{"compound": "Si(110), with one H on each top Si atom", "system": "tetrakis(ethylmethylamido)hafnium adsorbed, 1.25 nm² cell", "method": "transition-state theory on rev-vdW-DF2//r2SCAN+rVV10", "remark": "not checked against measurements; crowded by its periodic images", "Arrhenius activation energy of molecular desorption at 250 °C [eV]": 0.63, "log10 of the first-order rate constant for molecular desorption in s⁻¹ at 150 °C": 11.4, "log10 of the first-order rate constant for molecular desorption in s⁻¹ at 250 °C": 12.8}
{"compound": "TiN(111), with a full layer of O in the places of the next N, and H on one O in three", "system": "bis(acetylacetonato)dicarbonylruthenium adsorbed, 1.62 nm² cell", "method": "transition-state theory on optB88-vdW//r2SCAN+rVV10", "remark": "not checked against measurements", "Arrhenius activation energy of molecular desorption at 250 °C [eV]": 1.15, "log10 of the first-order rate constant for molecular desorption in s⁻¹ at 150 °C": 7.8, "log10 of the first-order rate constant for molecular desorption in s⁻¹ at 250 °C": 10.4, "log10 of the first-order rate constant for molecular desorption in s⁻¹ at 350 °C": 12.2}
{"compound": "W(110) (clean surface)", "system": "dimethylbis(methylcyclopentadienyl)hafnium adsorbed on a full inhibitor layer of aniline (bound by aniline → C6H6N* + ½ H2; 2.7 per nm²), cell footprint 1.48 nm²", "method": "transition-state theory on rev-vdW-DF2//r2SCAN+rVV10", "remark": "not checked against measurements; with estimated vibrations", "Arrhenius activation energy of molecular desorption at 250 °C [eV]": 0.64, "log10 of the first-order rate constant for molecular desorption in s⁻¹ at 150 °C": 10.7, "log10 of the first-order rate constant for molecular desorption in s⁻¹ at 250 °C": 12.2}
{"compound": "amorphous HfO2 with 6.7 OH per nm²", "system": "trimethylgallium adsorbed on a full inhibitor layer of aniline (bound by aniline + OH* → C6H6N* + H2O; 4.2 per nm²), less one molecule per cell,, 1.19 nm² cell", "method": "transition-state theory on ωB97M-V//r2SCAN+rVV10", "remark": "not checked against measurements; one patch of a glass that a learned potential made; with estimated vibrations", "Arrhenius activation energy of molecular desorption at 250 °C [eV]": 0.66, "log10 of the first-order rate constant for molecular desorption in s⁻¹ at 150 °C": 8.2, "log10 of the first-order rate constant for molecular desorption in s⁻¹ at 250 °C": 9.8, "log10 of the first-order rate constant for molecular desorption in s⁻¹ at 350 °C": 10.8}
{"compound": "wurtzite CoO(0001) with 5.7 bridging OH per nm² (a model of cobalt's native oxide)", "system": "tricarbonyl(trimethylenemethane)ruthenium adsorbed on a full inhibitor layer of butylphosphonic acid (bound by BuPO3H2 → PC4H10O3* + H*; 2.8 per nm²), less one molecule per cell,, 1.40 nm² cell", "method": "transition-state theory on HSE06-D3(BJ)//r2SCAN+rVV10", "remark": "not checked against measurements; with estimated vibrations", "Arrhenius activation energy of molecular desorption at 250 °C [eV]": 0.87, "log10 of the first-order rate constant for molecular desorption in s⁻¹ at 150 °C": 7.2, "log10 of the first-order rate constant for molecular desorption in s⁻¹ at 250 °C": 9.2, "log10 of the first-order rate constant for molecular desorption in s⁻¹ at 350 °C": 10.5}
{"compound": "a-WO₃ surface (4.1 OH nm⁻²) representing the native oxide of tungsten", "system": "HfCl4 adsorbed on a full inhibitor layer of butylphosphonic acid (bound by BuPO3H2 + OH* → PC4H10O3* + H2O; 1.4 per nm²), less one molecule per cell,, cell footprint 1.46 nm²", "method": "transition-state theory on rev-vdW-DF2//r2SCAN+rVV10", "remark": "not checked against measurements; one patch of a glass that a learned potential made; with estimated vibrations", "Arrhenius activation energy of molecular desorption at 250 °C [eV]": 0.91, "log10 of the first-order rate constant for molecular desorption in s⁻¹ at 150 °C": 6.4, "log10 of the first-order rate constant for molecular desorption in s⁻¹ at 250 °C": 8.5, "log10 of the first-order rate constant for molecular desorption in s⁻¹ at 350 °C": 9.9}
{"compound": "Ru(0001) (clean surface)", "system": "bis(ethylcyclopentadienyl)ruthenium adsorbed on a full inhibitor layer of butyl(dimethylamino)dimethylsilane (bound by SiMe2(nBu)(NMe2) → SiC8H20N* + ½ H2; 1.9 per nm²), less one molecule per cell,, cell footprint 1.57 nm²", "method": "transition-state theory on r2SCAN+rVV10", "remark": "not checked against measurements; the inhibitors move aside, over an unknown barrier; with estimated vibrations", "Arrhenius activation energy of molecular desorption at 250 °C [eV]": 1.19, "log10 A (s⁻¹), molecular desorption, 250 °C": 18.5, "log10 of the first-order rate constant for molecular desorption in s⁻¹ at 150 °C": 4.3, "log10 of the first-order rate constant for molecular desorption in s⁻¹ at 250 °C": 7.0, "log10 of the first-order rate constant for molecular desorption in s⁻¹ at 350 °C": 8.9}
{"compound": "amorphous SiO2 with 4.1 OH per nm²", "system": "bis(ethylcyclopentadienyl)ruthenium adsorbed on a full inhibitor layer of phenol (bound by phenol + OH* → C6H5O* + H2O; 4.1 per nm²), 1.45 nm² cell", "method": "transition-state theory on rev-vdW-DF2//r2SCAN+rVV10", "remark": "not checked against measurements; one patch of a glass that a learned potential made; the slab has a lower form; with estimated vibrations", "Arrhenius activation energy of molecular desorption at 250 °C [eV]": 0.69, "log10 of the first-order rate constant for molecular desorption in s⁻¹ at 150 °C": 10.0, "log10 of the first-order rate constant for molecular desorption in s⁻¹ at 250 °C": 11.6, "log10 of the first-order rate constant for molecular desorption in s⁻¹ at 350 °C": 12.6}
{"compound": "clean WC(0001) (W-terminated)", "system": "tricarbonyl(trimethylenemethane)ruthenium adsorbed on a full inhibitor layer of (dimethylamino)trimethylsilane (bound by SiMe3(NMe2) → SiC4H12N* + CH3*; 1.1 per nm²), cell footprint 0.88 nm²", "method": "transition-state theory on optB88-vdW//r2SCAN+rVV10", "remark": "not checked against measurements; with estimated vibrations", "Arrhenius activation energy of molecular desorption at 250 °C [eV]": 3.32, "log10 of the first-order rate constant for molecular desorption in s⁻¹ at 150 °C": -19.3, "log10 of the first-order rate constant for molecular desorption in s⁻¹ at 250 °C": -11.7, "log10 of the first-order rate constant for molecular desorption in s⁻¹ at 350 °C": -6.6}
{"compound": "amorphous MoO3 with 4.1 OH per nm² (a model of molybdenum's native oxide), carrying the product of Mo(cht)(CO)3 → Mo(cht)(CO)2* + CO", "system": "H2 adsorbed, 1.46 nm² cell", "method": "transition-state theory on r2SCAN+rVV10", "remark": "not checked against measurements; one patch of a glass that a learned potential made; the precursor's own reaction is doubtful; the reference surface relaxed to a lower form", "Arrhenius activation energy of molecular desorption at 250 °C [eV]": 0.21, "log10 A (s⁻¹), molecular desorption, 250 °C": 12.8, "log10 of the first-order rate constant for molecular desorption in s⁻¹ at 150 °C": 10.3, "log10 of the first-order rate constant for molecular desorption in s⁻¹ at 250 °C": 10.8, "log10 of the first-order rate constant for molecular desorption in s⁻¹ at 350 °C": 11.1, "log10 of the first-order rate constant for molecular desorption in s⁻¹ at 450 °C": 11.3}
{"compound": "amorphous Si₃N₄ with surface densities of 4.3 NH₂ and 4.3 NH per nm²", "system": "tricarbonyl(trimethylenemethane)ruthenium adsorbed on a full inhibitor layer of octylphosphonic acid (bound by OctPO3H2 + NH2* → PC8H18O3* + NH3; 4.3 per nm²), less one molecule per cell,, cell footprint 1.16 nm²", "method": "transition-state theory on optB88-vdW//r2SCAN+rVV10", "remark": "not checked against measurements; energies may be too low, as the slab itself rearranged; one patch of a glass that a learned potential made; the reference layer relaxed to a lower form; the slab has a lower form; with estimated vibrations", "Arrhenius activation energy of molecular desorption at 250 °C [eV]": 0.83, "log10 of the first-order rate constant for molecular desorption in s⁻¹ at 150 °C": 7.7, "log10 of the first-order rate constant for molecular desorption in s⁻¹ at 250 °C": 9.6, "log10 of the first-order rate constant for molecular desorption in s⁻¹ at 350 °C": 10.8}
{"compound": "bare Mo(110)", "system": "(cyclopentadienyl)indium adsorbed on a full inhibitor layer of aniline (bound by aniline → C6H6N* + ½ H2; 2.6 per nm²), 1.54 nm² cell", "method": "transition-state theory on rev-vdW-DF2//r2SCAN+rVV10", "remark": "not checked against measurements; with estimated vibrations", "Arrhenius activation energy of molecular desorption at 250 °C [eV]": 0.38, "log10 of the first-order rate constant for molecular desorption in s⁻¹ at 150 °C": 11.6, "log10 of the first-order rate constant for molecular desorption in s⁻¹ at 250 °C": 12.5, "log10 of the first-order rate constant for molecular desorption in s⁻¹ at 350 °C": 13.0}
{"compound": "bare Pt(111)", "system": "tris(acetylacetonato)ruthenium adsorbed, 1.67 nm² cell", "method": "transition-state theory on r2SCAN+rVV10", "remark": "its electronic state is in doubt; the adsorbed molecule has a nearly broken bond", "Arrhenius activation energy of molecular desorption at 250 °C [eV]": 3.04, "log10 A (s⁻¹), molecular desorption, 250 °C": 21.7, "log10 of the first-order rate constant for molecular desorption in s⁻¹ at 150 °C": -14.5, "log10 of the first-order rate constant for molecular desorption in s⁻¹ at 250 °C": -7.6, "log10 of the first-order rate constant for molecular desorption in s⁻¹ at 350 °C": -2.9, "log10 of the first-order rate constant for molecular desorption in s⁻¹ at 450 °C": 0.5}
{"compound": "Rh(111) (clean surface)", "system": "MoCl5 adsorbed on a full inhibitor layer of (dimethylamino)trimethylsilane (bound by SiMe3(NMe2) → SiC5H14N* + ½ H2; 2.0 per nm²), less one molecule per cell,, cell footprint 0.99 nm²", "method": "transition-state theory on optB88-vdW//r2SCAN+rVV10", "remark": "not checked against measurements; its electronic state is in doubt; r2SCAN+rVV10's magnetism here may be an artefact; with estimated vibrations", "Arrhenius activation energy of molecular desorption at 400 °C [eV]": 3.70, "log10 of the first-order rate constant for molecular desorption in s⁻¹ at 250 °C": -17.3, "log10 of the first-order rate constant for molecular desorption in s⁻¹ at 400 °C": -9.3, "log10 of the first-order rate constant for molecular desorption in s⁻¹ at 550 °C": -4.3}
{"compound": "hydroxylated rutile SnO₂(110) (4.7 terminal and 4.7 bridging OH per nm²)", "system": "MoO2Cl2 adsorbed on a full inhibitor layer of (dimethylamino)trimethylsilane (bound by SiMe3(NMe2) + H* → SiC3H9* + C2H7N; 2.3 per nm²), less one molecule per cell,, cell footprint 1.29 nm²", "method": "transition-state theory on r2SCAN+rVV10", "remark": "not checked against measurements; sensitive to the slab's thickness; with estimated vibrations", "Arrhenius activation energy of molecular desorption at 400 °C [eV]": 0.97, "log10 A (s⁻¹), molecular desorption, 400 °C": 17.4, "log10 of the first-order rate constant for molecular desorption in s⁻¹ at 250 °C": 8.1, "log10 of the first-order rate constant for molecular desorption in s⁻¹ at 400 °C": 10.2, "log10 of the first-order rate constant for molecular desorption in s⁻¹ at 550 °C": 11.5}
{"compound": "NiSi(010) without adsorbates, in the Pnma convention that takes b as the shortest axis", "system": "tricarbonyl(2,3-dimethylbutadiene)ruthenium adsorbed, cell footprint 1.13 nm²", "method": "transition-state theory on r2SCAN+rVV10", "remark": "not checked against measurements; a lower, reacted state exists; includes a rearrangement of the surface; the slab has a lower form", "Arrhenius activation energy of molecular desorption at 250 °C [eV]": 2.13, "log10 A (s⁻¹), molecular desorption, 250 °C": 21.7, "log10 of the first-order rate constant for molecular desorption in s⁻¹ at 150 °C": -3.7, "log10 of the first-order rate constant for molecular desorption in s⁻¹ at 250 °C": 1.2, "log10 of the first-order rate constant for molecular desorption in s⁻¹ at 350 °C": 4.5, "log10 of the first-order rate constant for molecular desorption in s⁻¹ at 450 °C": 6.8}
{"compound": "amorphous Al2O3 with 7.2 OH per nm², carrying the product of O-H* + MoCp2H2 → O-MoH2(C5H5)* + CpH", "system": "H2 adsorbed, cell footprint 1.11 nm²", "method": "transition-state theory on HSE06-D3(BJ)//r2SCAN+rVV10", "remark": "not checked against measurements; one patch of a glass that a learned potential made; the slab has a lower form", "Arrhenius activation energy of molecular desorption at 250 °C [eV]": 0.03, "log10 of the first-order rate constant for molecular desorption in s⁻¹ at 150 °C": 12.4, "log10 of the first-order rate constant for molecular desorption in s⁻¹ at 250 °C": 12.5, "log10 of the first-order rate constant for molecular desorption in s⁻¹ at 350 °C": 12.5, "log10 of the first-order rate constant for molecular desorption in s⁻¹ at 450 °C": 12.5}
{"compound": "product state of O-H* + Ru(dmpd)2 → O-Ru(dmpd)* + Hdmpd on amorphous Ta₂O₅ with 4.7 OH per nm²", "system": "H2 adsorbed, cell footprint 1.27 nm²", "method": "transition-state theory on r2SCAN+rVV10", "remark": "not checked against measurements; one patch of a glass that a learned potential made; the precursor's own reaction is doubtful; the reference surface relaxed to a lower form; the slab has a lower form", "Arrhenius activation energy of molecular desorption at 250 °C [eV]": 0.34, "log10 A (s⁻¹), molecular desorption, 250 °C": 15.6, "log10 of the first-order rate constant for molecular desorption in s⁻¹ at 150 °C": 11.6, "log10 of the first-order rate constant for molecular desorption in s⁻¹ at 250 °C": 12.3, "log10 of the first-order rate constant for molecular desorption in s⁻¹ at 350 °C": 12.9}
{"compound": "pristine NiAl(110)", "system": "MoOCl4 adsorbed, cell footprint 0.92 nm²", "method": "transition-state theory on optB88-vdW//r2SCAN+rVV10", "remark": "not checked against measurements", "Arrhenius activation energy of molecular desorption at 250 °C [eV]": 2.85, "log10 of the first-order rate constant for molecular desorption in s⁻¹ at 150 °C": -16.8, "log10 of the first-order rate constant for molecular desorption in s⁻¹ at 250 °C": -10.3, "log10 of the first-order rate constant for molecular desorption in s⁻¹ at 350 °C": -5.9, "log10 of the first-order rate constant for molecular desorption in s⁻¹ at 450 °C": -2.8}
{"compound": "bare cubic TaN(100), distorted", "system": "tetrakis(dimethylamido)hafnium adsorbed on a full inhibitor layer of 3-hexyne (bound by hexyne → C6H9* + ½ H2; 3.2 per nm²), less one molecule per cell,, cell footprint 1.54 nm²", "method": "transition-state theory on optB88-vdW//r2SCAN+rVV10", "remark": "not checked against measurements; its electronic state is in doubt; the ideal slab's distortion is peculiar to this cell; with estimated vibrations", "Arrhenius activation energy of molecular desorption at 250 °C [eV]": 1.12, "log10 of the first-order rate constant for molecular desorption in s⁻¹ at 150 °C": 5.7, "log10 of the first-order rate constant for molecular desorption in s⁻¹ at 250 °C": 8.3, "log10 of the first-order rate constant for molecular desorption in s⁻¹ at 350 °C": 10.0}